interstitial O near the a-SiO2/a-InGaZnO4 interface, depth 5.1 Å in amorphous InGaZnO4 measured from interface 1, 1 O bonds in the +2 charge state, 1 Ga + 1 In + 1 Zn bonds in the 0 charge state / HSE06 hybrid DFT (remark: one site in one model; shallow levels aren't counted; includes a wider rearrangement of the stack; the defect moves or rebonds away from this site; its depth differs with its charge) / stable charge with the Fermi level at the VBM of amorphous InGaZnO4 2 e / stable charge with the Fermi level at the CBM of amorphous InGaZnO4 0.00 e
Fe on Ga's site near the interface of amorphous HfO2 on amorphous InGaZnO4, 2.9 Å into the amorphous InGaZnO4 from interface 1 / HSE06 hybrid DFT (remark: one site in one model; shallow levels aren't counted) / stable charge with the Fermi level at the VBM of amorphous InGaZnO4 1 e / stable charge with the Fermi level at the CBM of amorphous InGaZnO4 0.00 e
interstitial O near the a-Al2O3/a-InGaZnO4 interface, 5.0 Å inside a-Al2O3 from interface 2, coordinated by 1 O (q = +2) or 3 Al (q = -2) / r2SCAN meta-GGA (remark: one site in one model; shallow levels aren't counted; its depth differs with its charge) / stable charge with the Fermi level at the VBM of amorphous InGaZnO4 0.00 e / stable charge with the Fermi level at the CBM of amorphous InGaZnO4 -2 e